Computed values

| formula | symmetry | method | result | experiment |
|---|---|---|---|---|
| spinel LiCrGeO4 | Imma | r²SCAN | density 4.70 g/cm³; energy above competing phases -30 meV/atom; cohesive energy 5.10 eV/atom | LiCrGeO4 (spinel, Fd-3m): density = 4.72 g/cm³ (X-ray density) |
| U3CuSb5 | P63/mcm | r2SCAN+rVV10 | density 10.35 g/cm³; energy above competing phases 93 meV/atom; cohesive energy 4.46 eV/atom; states at Fermi level 0.91 per eV per atom | - |